transition-state theory on HSE06-D3(BJ)//r²SCAN+rVV10 with a CCSD(T) cluster correction gives the reaction O-SiH3* + HCOOH → O-SiH2(O2CH)* + H2 (co-reactant's ligand exchange; following O-H* + SiH3(NiPr2) → O-SiH3* + HNiPr2; the grafted Si is bonded to one O of the surface) on hydroxylated α-cristobalite SiO2(101) (single silanols, 4.9 OH/nm²) (1.63 nm² cell) (remark: r2SCAN+rVV10 missed its lab check on barriers) a log10 of the rate constant (s⁻¹) for reaction from the adsorbed state at 300 °C of -1.6 and a log10 of the rate constant (s⁻¹) for reaction from the adsorbed state at 400 °C of 0.3.
DFT (r2SCAN) predicts that S on the Mo site at the tetragonal MoSi2(110)‖β-Si3N4(0001) coincidence interface (substituting on the most compressed Mo site, one solute atom per 0.53 nm², matched at 3:1 surface cells, rotated by 29.9°, Si3N4 strained by 3.1% and 2.8%) (remark: not checked against measurements; an idealized interface, with no sites tried inside the Si3N4) has an E_seg relative to a substitutional site in bulk MoSi2 (negative if bound) of -4.48 eV.
HISS predicts that the Ga_Si–V_Si center in 4H-SiC in No. 186 (on the hexagonal site of Si and the quasi-cubic site of Si, net spin 3 μB at charge -2 and 2 μB at charge -3) (remark: the spin is unsure; the pair isn't bound at some charges; from an extrapolated curve; such barriers missed their lab check, and real ones can be far lower) has an E_b,n (classical, CC diagram, q = -2 before capture) of 0.04 eV.
r²SCAN+rVV10//rev-vdW-DF2 predicts that the reaction cyclo[C(CH3)N(CH3)SiN(CH3)]* → SiN(C(CH3)(NCH3))(CH3)* on Ni/Si-terminated NiSi(010) (axes b < a < c) (remark: the same calculation in rev-vdW-DF2 missed its lab check) has an E_a from the adsorbed reactant of 0.19 eV.
optB88-vdW//rev-vdW-DF2 predicts that the reaction Cu(hfac)2* → Cu(hfac)* + hfac* on Al/Cu-terminated η2-CuAl(001) (axes b < c < a) (hfac: hexafluoroacetylacetonate) (remark: this method puts whole depositions too far uphill) has a reaction energy E_rxn, non-interacting separate adsorbates of -1.54 eV.
DLPNO-CCSD(T)/CBS//B3LYP-D4 plus ωB97M-V/SMD solvation predicts that the aqueous cleavage of the Si-Ge bond of Si(GeH3)(OH)2-GeH3 (a cluster model of SiGe) by HF (no further explicit waters, etchant at 1 mol/L, direct path with no adduct) (remark: this method missed its lab check; the change with temperature is unreliable; ωB97M-V's barriers for Ge and SiGe are far above those from measured etch rates) has a log10 of the reaction rate per bond in 1/s from the Eyring equation at 80 °C with 1 M etchant of -13.6.
RPBE predicts that P migration along the fcc Ir Σ11 (113)[1-10] symmetric tilt GB (remark: the same calculation in r2SCAN missed its lab check) has a segregation energy relative to the most stable site in bulk Ir (negative = favourable) of -0.88 eV.
DFT (r2SCAN) gives β-Ga2O3:Bi (C2/m) with [Bi] = 1.6×10²¹ cm⁻³ (4.17% of the Ga sites) (periodic array of neutral dopants, site beside 6 O, at the undoped r2SCAN lattice, site symmetry m) (remark: not checked against measurements) a relaxed-cell strain along a of 0.849 %, a fractional change in lattice parameter b upon cell relaxation of 1.197 %, a strain along c* (normal to a and b) with the cell relaxed of 0.602 %, a linear lattice strain per unit dopant concentration of 5.57 Å3 and a calculated change in E_g due only to the lattice strain from the dopants of -0.210 eV.
HSE06 on r²SCAN geometries predicts that a Zn atom (neighbours O at 1.87, 2.00, 2.04 and 2.15 Å; nearest metal In at 3.11 Å; 2.43 Å from the defect) at interstitial H (charge +1; as a hydroxyl; nearest metals Zn at 2.4 Å, Zn at 2.5 Å, In at 2.6 Å, Ga at 2.6 Å and Ga at 2.8 Å) in amorphous 4:1:1 indium-gallium-zinc oxide (remark: such values missed their lab check; a learned potential made the glass) has a ⁶⁷Zn NQCC (C_Q) of -30.2 MHz and an EFG asymmetry parameter η of 0.34.
PBEsol on HSE06 geometries gives the C_O–Mg_Al center in α-Al2O3 (charge 0, spin 1/2, about C1 symmetry, nucleus: Al with 5 O at 1.87 to 1.98 Å and 1 C at 1.94 Å, 1.94 Å from the atom with the most spin) a ²⁷Al quadrupolar coupling constant of -12.0 MHz and a spin density integrated over the atom's Voronoi cell of 0.002 electrons.
HISS predicts that an O vacancy with added H and F near the interface of orthorhombic Hf0.5Zr0.5O2(100) on amorphous SiO2 (0.3 Å into the orthorhombic Hf0.5Zr0.5O2 from interface 1) (remark: one site in one model; shallow levels aren't counted) has a thermodynamically stable charge state at E_F = E_VBM of orthorhombic Hf0.5Zr0.5O2 of 2 e and a thermodynamically stable charge state at E_F = E_CBM of orthorhombic Hf0.5Zr0.5O2 of -2 e.
HSE06 on r²SCAN geometries predicts that an O atom (bonded to 1 In and 2 Ga at 1.87 to 2.09 Å) in amorphous 1:3:2 indium-gallium-zinc oxide (defect-free, quenched sample 8) (remark: such values missed their lab check; a learned potential made the glass) has an electric quadrupole coupling constant C_Q of the O-17 nucleus of 5.93 MHz.
r²SCAN+rVV10 gives perovskite BiScO3 (stress-free, space group R3c) (remark: not checked against measurements) a shortest pseudocubic lattice constant of 4.076 Å, a middle pseudocubic lattice constant of 4.076 Å, a longest pseudocubic lattice constant of 4.076 Å, a volume per f.u. of 67.71 Å3 and a maximum atomic offset with respect to the ideal structure of 0.75 Å.
r²SCAN+rVV10 on rescaled rev-vdW-DF2 geometries predicts that interstitial fluorine just below the aluminum-terminated (100) surface of NiAl (the most weakly bound atom of an adsorbed layer of 10.6 F atoms/nm² (7 per cell), with the others left on the surface, most stable site 2.15 to 4.3 Å deep) (remark: the same calculation in rev-vdW-DF2 missed its lab check on pure metals; reference state: metastable, as a structure with a displaced host atom lies lower) has an energy difference ΔE with respect to F at the surface adsorption site of 4.61 eV.
HSE06 (relaxed in HSE06) predicts that oxygen vacancy in 3:1:1 amorphous In-Ga-Zn oxide (In:Ga:Zn cation ratio) (168-atom sample no. 7) (remark: a learned potential made the glass; not checked against measurements; the highest saddle's energy is only estimated; corrected for the glass's own relaxation) has a percolation threshold energy for long-range hopping above the most stable site, charge state +2 of 1.13 eV.
DFT (r2SCAN) predicts that La_Ge in argutite (GeO2) has a N_unpaired (q = 0) of 1, a N_unpaired (q = -1) of 0.0 and a La site-projected magnetic moment inside the PAW augmentation sphere, defect charge 0 of 0.08 Bohr magnetons.
rev-vdW-DF2//r²SCAN+rVV10 predicts that BCl3 adsorbed on GaN(0001), with three F for every four top Ga atoms (coverage 0.95 per nm², intact) (remark: not checked against measurements; the slab has an unscreened polarization field; a bond of the surface opens) has a binding energy to the surface (negative if bound) of -1.56 eV.
DD-r²SCAN + one-dimensional multiphonon theory with HSE06 coupling predicts that the Ga_Si–H_i center in zinc-blende Si0.5Ge0.5 (an ordered alloy, net spin 1 μB at charge -1 and 0 μB at charge -2, in a metastable form at charge -1) (remark: one charge is never the lowest (negative U); the pair isn't bound at some charges; depends on the cell's size; other routes probably dominate; such values missed their lab check badly, and real capture can be far faster) has a direct nonradiative multiphonon electron capture cross section at T = 300 K, initial charge state -1 of 3.5e-23 cm².
HSE06-D3(BJ)//r²SCAN+rVV10 predicts that the reaction O-H* + O-SiH(NMe2)2* → (O)2SiH(NMe2)* + HNMe2 (later ligand exchange; following O-H* + SiH(NMe2)3 → O-SiH(NMe2)2* + HNMe2; the grafted Si is bonded to one O of the surface) on hydroxylated monoclinic HfO2(-111), with 2.3 terminal OH and 2.3 bridging OH per nm² (1.31 nm² cell) (remark: r2SCAN+rVV10 missed its lab check on barriers; a higher saddle may lie on the way; other bonds change too) has an E_a of 0.96 eV.
rev-vdW-DF2 predicts that a bilayer of GaSe-type Ga2SSe (S-Ga-Ga-Se from the bottom) in AbbA BaaB stacking (sites lettered from the bottom, anions in capitals) (remark: not checked against measurements) has an electrostatic potential jump from the vacuum below to the vacuum above of 492.1 mV, an interlayer shear mode of rigid layers of 13.5 1/cm and an interlayer breathing mode of rigid layers of 27.7 1/cm.
HSE06 on r²SCAN geometries predicts that Mn on Ge's site at the 90° Shockley partial in Ge in Fd-3m (Burgers vector 1/6⟨112⟩, line along ⟨110⟩, glide plane (111), core structure: glide set, with the single-period reconstruction, one defect per 16.1 Å of line) (remark: not checked against measurements; an electronic state is unsure) has a ground-state charge of the core-segregated defect with E_F at the middle of the band gap of -1 e, an equilibrium charge state q in the bulk for E_F = E_VBM + E_g/2 of -2 e, a (0/-1) transition level above the bulk valence band maximum for the defect at the dislocation core of 0.16 eV, a charge transition level ε(+1/0) in the bulk, relative to the VBM of 0.00 eV, a charge transition level ε(0/-1) in the bulk, relative to the VBM of 0.16 eV and a charge transition level ε(-1/-2) in the bulk, relative to the VBM of 0.33 eV.
ωB97M-V with measured sublimation enthalpies and rev-vdW-DF2's formation energy of the solid gives the reaction Ti(N(CH3)2)3Cp(g) + SiCl4(g) + 8 H2(g) → TiSi(s) + 3 HCN(g) + 8 CH4(g) + 4 HCl(g) (remark: this method missed its lab check) a heat of reaction at 298 K (ΔH) of 0.35 eV.
ωB97X-D3(BJ) gives the complex formed by YCl3 and SiH3N(CH3)2 in the gas phase before they exchange ligands to produce Y(N(CH3)2)Cl2 and SiH3Cl (singlet) a molar entropy at 298 K and 1 bar referenced to the isolated reactants of -167.2 J/(mol K) and a Hirshfeld fragment charge (first reactant) of -0.32 e.
LAK on r²SCAN geometries gives an H atom (of a hydroxyl; nearest O at 0.986 and 1.67 Å; its O has Zn at 1.93 Å (which has 4 O), Zn at 2.19 Å (5 O), In at 2.44 Å (6 O)) at interstitial H (charge -1; as a hydroxyl; nearest metals Zn at 2.5 Å, Zn at 2.6 Å, In at 2.7 Å, In at 2.8 Å and In at 2.9 Å) in amorphous In-Zn oxide (In:Zn = 2:1) (remark: such values missed their lab check, which had only other elements; a learned potential made the glass; metals trap two of the electrons, and in HSE06 such forms are almost never as stable as charge +1; includes a lasting rearrangement of the glass) a C_Q(²H) of 0.220 MHz and an EFG asymmetry parameter η of 0.04.
rev-vdW-DF2 gives an ordered monolayer of the phosphonic acid C11H26NO3P (R-PO(OH)2 → RPO3H* + H*, R = 11-aminoundecyl, H* on a surface anion) on pristine (-111) facet of monoclinic-phase ZrO2 (4.51 molecules per nm², 2 per cell) (remark: this kind of calculation missed its lab check; such tilts were far too large; a proton has passed between the heads, so the equation gives their average form) an average tail tilt angle from the surface normal of 35.5 deg.
hybrid DFT (HSE06) gives the Ga_Mg–V_Mg center in B1 MgO (charge 0, spin 1/2, about Cs symmetry, nucleus: Mg with 6 O at 2.01 to 2.23 Å, 2.23 Å from the atom with the most spin) (remark: HSE06, which gave the structure, may spread the hole too far) a ²⁵Mg NQCC of 5.97 MHz, an EFG asymmetry parameter η of 0.02, a spin density integrated over the atom's Voronoi cell of 0.008 electrons, a s-orbital spin population in the atom's PAW sphere of -0.002 electrons, a N_p↑ − N_p↓ in the atom's PAW sphere of 0.001 electrons and an atomic d spin population ρ_d (PAW sphere) of 0.003 electrons.
LAK on r²SCAN geometries gives a Ga atom (neighbours O at 1.84, 1.84 and 1.86 Å; H at 1.56 Å; nearest metal Ga at 3.04 Å; 1.56 Å from the defect) at an O vacancy holding one H (charge 0; as H on metal; the missing O was bonded to 4 Ga; nearest metals Ga at 1.7 Å, Ga at 2.2 Å, Ga at 2.2 Å, Ga at 2.3 Å and Ga at 3.4 Å) in Ga2O3 in the amorphous phase (remark: a learned potential made the glass; this form is never the stable one in HSE06) a s-orbital spin population in the atom's PAW sphere of 0.008 electrons, a n_p↑ − n_p↓ within the atomic PAW sphere of 0.010 electrons and a n_d↑ − n_d↓ in the atom's PAW sphere of 0.003 electrons.
TASK on r²SCAN geometries predicts that P6_3mc ZnO with a substitutional Sr_Zn concentration of 5.9×10²⁰ cm⁻³ (1.39% of Zn sites) (periodic array of neutral dopants, at the undoped r2SCAN lattice, no spin-orbit coupling) (remark: the same calculation in HSE06 missed its lab check) has a calculated change in E_g with doping (host-like valence edge to host-like conduction edge) of 0.041 eV.
RPBE predicts that diffusion of the pair of substitutional Cl and a vacancy on Al sites along the Σ5 (310)[001] symmetric tilt grain boundary in CsCl-type IrAl (remark: not checked against measurements) has a migration barrier along [001] of 1.81 eV, a migration barrier along [1-30] of 5.04 eV, a minimum migration barrier over directions, relative to the bulk value of -0.35 eV and a migration barrier in the easiest direction minus the bulk's, plus the segregation energy of -2.38 eV.
HSE06 on r²SCAN geometries gives a Ga atom (bonded to 4 O; 2.86 Å from the defect) at an O vacancy with one H 3.9 Å away (charge +1; as H on metal; the missing O was bonded to 3 Ga; the metals nearest to the vacant site are Ga at 1.8 Å, Ga at 2.1 Å, Ga at 2.4 Å, Ga at 2.9 Å and Ga at 3.2 Å) in non-crystalline Ga-Zn oxide of metal composition Ga:Zn = 5:1 (remark: such values missed their lab check; a learned potential made the glass) a ⁷¹Ga quadrupolar coupling constant C_Q of -19.9 MHz.
r²SCAN ΔSCF on r²SCAN+rVV10 geometries predicts that a Cl atom (in Cl3Ta; bonded to Ta) of reacted TaCl5 (split into Cl3Ta (on Co and Si), Cl (on Si) and Cl (on Co and Si)) on bare CoSi2(111), ending in a Si-Co-Si trilayer (coverage 0.91 per nm²) (remark: not checked against measurements; other products may be lower) has a ΔE_B(Cl 2p3/2) + Φ(adsorbate-free surface), relative to the average over 5 Cl bonded to Ta in gaseous TaCl5 of -2.69 eV, an initial-state part of the Cl 2p3/2 shift (relative to Cl bonded to Ta in gaseous TaCl5, a mean over 5 such atoms, after adding the adsorbate-free surface's work function) of -0.64 eV and a final-state (screening) part of the Cl 2p3/2 shift (relative to Cl bonded to Ta in gaseous TaCl5, a mean over 5 such atoms, after adding the adsorbate-free surface's work function) of -2.05 eV.
B3LYP-D4/C-PCM gives the aqueous cleavage of the Si-N bond of Si(OH)3-NHSiH3 (a cluster model of silicon nitride) by H3PO4 (2 further explicit waters, etchant at 1 mol/L, associative path) (remark: this method missed its lab check; ωB97M-V's Si-N barriers are far below those from measured etch rates) a Gibbs free energy increase at 25 °C between the two points that define the ωB97M-V barrier of 30.8 kJ mol⁻¹.